Computed values

compound & space group & functional & result & experimental value \\
\hline
CoCs$_2$P$_2$ & Cmcm, #63 & r²SCAN & density ρ 4.25 g/cc; energy relative to competing phases 68 meV/atom; crystal binding energy relative to isolated atoms 3.03 eV atom⁻¹; D(E$_F$) 0.15 per eV per atom & - \\
Ba$_2$HfS$_4$ & I4/mmm, #139 & HSE & calculated electronic band gap 1.66 eV & - \\
LuO$_{12}$W$_2$Y$_3$ & P2/c, #13 & r2SCANh & ΔH$_f$ -3.31 eV atom⁻¹ & - \\
Fe$_7$Ge$_4$O$_{16}$ & P2/m, #10 & r2SCAN+U & net magnetization 1.11 Bohr magnetons per atom & - \\
BiGdNi & F$\bar{4}$3m, #216 & r²SCAN & ΔH$_f$ -0.72 eV atom⁻¹ & - \\
Ag$_2$CrO$_4$ & Fd$\bar{3}$m, #227 & r2SCAN+U & density ρ 6.06 g/cc; energy relative to competing phases -54 meV/atom & Ag2CrO4 (Pnma): density = 5.6 g/cm³ \\
BBeTi & Cmcm, #63 & GGA-PBE & density ρ 3.61 g/cc; crystal binding energy relative to isolated atoms 5.50 eV atom⁻¹; D(E$_F$) 0.53 per eV per atom & - \\
AuCl$_3$CsRb$_3$ & Pm$\bar{3}$m, #221 & HSE & calculated smallest valence-to-conduction band separation at the same k-point 4.27 eV & - \\
Co$_3$F$_{12}$Mn & P$\bar{1}$, #2 & r2SCAN+U & net magnetization 0.38 Bohr magnetons per atom & - \\
Cr$_2$O$_7$Si & P1, #1 & r2SCAN+U & ΔH$_f$ -2.06 eV atom⁻¹ & - \\
AlLi$_3$S$_3$ & C222$_1$, #20 & r2SCAN+rVV10 & calculated electronic band gap 3.78 eV & - \\
LuW & Fd-3m & r²SCAN & density ρ 15.13 g/cc; energy relative to competing phases 498 meV/atom; crystal binding energy relative to isolated atoms 5.65 eV atom⁻¹; D(E$_F$) 1.62 per eV per atom & - \\